Computed values

[r²SCAN] tetragonal Ti4RuFe3 (space group #139): cell volume per atom = 13.2 Å³/atom